Computed values

Q: What does PBE give for ScInAlN3 [P21/m]?
A: The average distance between Al and its 6 nearest neighbours is 2.135 Å.

Q: What does LDA give for Sc4AlInN6 [Cmmm]?
A: The average distance between Al and its 6 nearest neighbours is 2.167 Å.

Q: What does PBEsol give for YAl5N6 [P2/m]?
A: The average distance between Al and its 6 nearest neighbours is 2.085 Å.

Task: estimate the r²SCAN result for Al2In2PAs2Sb [Cmmm].
Answer: average distance between Al and its 6 nearest neighbours 2.783 Å

Task: estimate the PBE result for CrAlZnS4 [Imma].
Answer: average distance between Al and its 6 nearest neighbours 2.420 Å

Q: What does r²SCAN give for InAl3Sc6N10 [Amm2]?
A: The average distance between Al and its 6 nearest neighbours is 2.174 Å.

Q: What does r²SCAN give for InAl5N6 [C2/m]?
A: The average distance between Al and its 6 nearest neighbours is 2.071 Å.

Q: What does PBEsol give for YSc2AlN4 [P1]?
A: The average distance between Al and its 6 nearest neighbours is 2.218 Å.

Task: estimate the LDA result for ScAl2InN4 [Pmmm].
Answer: average distance between Al and its 6 nearest neighbours 2.159 Å

Q: What does PBEsol give for Al2GaLi3O6 [C2/m]?
A: The average distance between Al and its 6 nearest neighbours is 1.925 Å.